DFT results

Crystal & System & Method & Remark & g(E$_{F}$) for cation layer 13 [per eV per cation] & g(E$_{F}$) for cation layer 14 [per eV per cation] & g(E$_{F}$) for cation layer 15 [per eV per cation] & g(E$_{F}$) for cation layer 16 [per eV per cation] & g(E$_{F}$) for cation layer 17 [per eV per cation] \\
\hline
Pt(001)/P4mm-BaTiO$_{3}$(001)/Pt(001) junction in short circuit & 17 cation planes thick, ending in BaO, fcc Pt strained to fit the film, abrupt single-domain model, planes counted from the interface that the polarization points away from & r2SCAN+rVV10 & not checked against measurements & 1.4e-06 & 0.00038 & 0.00013 & 0.0064 & 0.018 \\
a shorted capacitor of tetragonal (P4mm) PbTiO3 (001) between Pt(001) electrodes & 17 cation planes thick, ending in PbO, fcc Pt strained to fit the film, abrupt single-domain model, planes counted from the interface that the polarization points away from & r2SCAN+rVV10 & not checked against measurements & 4.4e-05 & 0.00050 & 0.0015 & 0.0098 & 0.066 \\